Ir₃Si (space group I4/mcm), -2% biaxial strain in the (110) plane by r²SCAN (remark: doubtful: the average over energy may be far from the value at the Fermi level itself, and can even change the other way) -> density of states within about 0.2 eV of the Fermi energy 0.544 states/eV per atom
ZrPt6Al (space group P4/mmm) by r²SCAN -> density of states within about 0.2 eV of the Fermi energy 0.479 states/eV per atom, GH 94.32 GPa, Young's modulus (Voigt–Reuss–Hill average) 250.5 GPa, C11 331.4 GPa, C12 193.5 GPa, C13 199.1 GPa